Computed values

adsorbate-free Mo(110), C atom (bonded to O and Co) of intact adsorbed Co(CO)3(NO), surface coverage 0.89 nm⁻² by r²SCAN on r²SCAN+rVV10 geometries => Bader charge of C (ground state) 0.99 e, Bader charge of C (with the core hole, counting its charge) 0.35 e, adsorbate's gain of Bader electrons with the core hole (which overstates the charge transfer) 0.92
hydroxylated α-Al2O3(0001), with 15.3 bridging OH per nm², C atom (in a molecule with no bond to the surface; bonded to 2 H, N and C; one of 2 alike) of intact adsorbed trimethyl(pyrrolidino)silane, coverage 0.73 per nm² by r²SCAN on r²SCAN+rVV10 geometries => Bader charge of C (ground state) 0.34 e, Bader charge of C (with the core hole, counting its charge) -0.77 e, adsorbate's gain of Bader electrons with the core hole (which overstates the charge transfer) 0.06, range of the initial-state C 1s shifts over the like atoms (highest less lowest) 0.08 eV
h-boron nitride (P6$_3$/mmc, No. 194), C-on-B substitution complexed with a Si-on-B substitution, at the measured lattice, charge 0, atom: C with 3 N at 1.33 to 1.40 Å, part of the defect by r²SCAN => Bader charge of C (ground state) 1.62 e
added carbon atom in amorphous Ti$_{35}$Al$_{15}$N$_{50}$, in one cell, at the highest saddle of the easiest endless path, with nearby atoms N 1.90, Ti 1.94, Ti 2.15, Ti 2.19 Å away by r²SCAN (remark: a learned potential made the glass) => Bader charge of C -1.25 e, rough partial volume of C 3.9 Å³, change in the cell's magnetic moment on adding C 0.79 μB, largest displacement of a host atom (one of Ti) 0.21 Å
bare Ir(111), C atom (bonded to 3 H and C; one of 6 alike) of intact adsorbed W(NtBu)2(NMe2)2, coverage 0.63 per nm² by r²SCAN on r²SCAN+rVV10 geometries (remark: a charge-transfer final state, so the main line may lie higher) => Bader charge of C (with the core hole, counting its charge) -1.08 e, adsorbate's gain of Bader electrons with the core hole (which overstates the charge transfer) 0.57
adsorbate-free W(110), C atom (in C12H30MoN4; bonded to 3 H and N; one of 4 alike) of reacted Mo(NtBu)2(NMe2)2 (split into C10H24MoN3 (on W) and C2H6N (on W)), surface coverage 0.67 nm⁻² by r²SCAN on r²SCAN+rVV10 geometries (remark: other products may be lower) => Bader charge of C (ground state) 0.31 e, Bader charge of C (with the core hole, counting its charge) -0.80 e, adsorbate's gain of Bader electrons with the core hole (which overstates the charge transfer) 0.56, range of the initial-state C 1s shifts over the like atoms (highest less lowest) 0.27 eV
4H-SiC (P63mc), Sc on Si's site next to interstitial O, 4H polytype, charge -3, on the Si site with 4 C at 1.88 to 1.89 Å, atom: C with 3 Si at 1.79 to 1.86 Å and 1 Sc at 2.17 Å, 2.2 Å from the defect by r²SCAN => Bader charge of C (ground state) -2.64 e, change in the Bader charge of C (from the perfect crystal) 0.09 e
clean Ge(100)-p(2×2) with buckled dimers, C atom (in C6H14N; bonded to 3 H and C; one of 4 alike) of the adsorbed product of the step SiH3(NiPr2) → SiH3* + NiPr2*, surface coverage 0.78 nm⁻² by r²SCAN on r²SCAN+rVV10 geometries (remark: the product may have lower forms) => Bader charge of C (ground state) 0.10 e, Bader charge of C (with the core hole, counting its charge) -1.12 e, adsorbate's gain of Bader electrons with the core hole (which overstates the charge transfer) 0.15, range of the initial-state C 1s shifts over the like atoms (highest less lowest) 0.20 eV
bare (010) β-Ga$_2$O$_3$, C atom (bonded to 3 H and Si; one of 3 alike) of intact adsorbed SiMe3(NMe2), surface coverage 0.73 nm⁻² by r²SCAN on r²SCAN+rVV10 geometries (remark: the surface is metastable, as it has a lower form) => Bader charge of C (ground state) -0.80 e, Bader charge of C (with the core hole, counting its charge) -1.44 e, adsorbate's gain of Bader electrons with the core hole (which overstates the charge transfer) 0.10, range of the initial-state C 1s shifts over the like atoms (highest less lowest) 0.39 eV
fluorinated m-HfO$_2$(-111) at a coverage of 18.3 F atoms nm⁻², C atom (bonded to 3 H and C; one of 6 alike) of intact adsorbed SiH2(NHtBu)2, surface coverage 0.76 nm⁻² by r²SCAN on r²SCAN+rVV10 geometries (remark: the surface is metastable, as it has a lower form; a bond of the surface opens) => Bader charge of C (ground state) -0.02 e, Bader charge of C (with the core hole, counting its charge) -1.11 e, adsorbate's gain of Bader electrons with the core hole (which overstates the charge transfer) 0.07, range of the initial-state C 1s shifts over the like atoms (highest less lowest) 0.27 eV
adsorbate-free Ag(111), C atom (in C2H6Al; bonded to 3 H and Al; one of 2 alike) of the adsorbed product of the step AlMe3 → AlMe2* + Me*, surface coverage 0.87 nm⁻² by r²SCAN on r²SCAN+rVV10 geometries (remark: the product may have lower forms) => Bader charge of C (ground state) -0.73 e, Bader charge of C (with the core hole, counting its charge) -1.38 e, adsorbate's gain of Bader electrons with the core hole (which overstates the charge transfer) 0.58
α-cristobalite SiO$_2$(101) with 4.9 Q³ silanols/nm², C atom (in C5H5FeO3; bonded to H, O and 2 C; one of 2 alike) of the adsorbed product of the step O-Fe(C5H5)* + O3 → O-Fe(C5H5O3)* (earlier: FeCp2 binds at O-H and loses Cp as CpH), surface coverage 0.61 nm⁻² by r²SCAN on r²SCAN+rVV10 geometries (remark: the product may have lower forms; less sure, as electrons probably drifted into a level that the hole pulls down) => Bader charge of C (with the core hole, counting its charge) -0.56 e, adsorbate's gain of Bader electrons with the core hole (which overstates the charge transfer) 0.13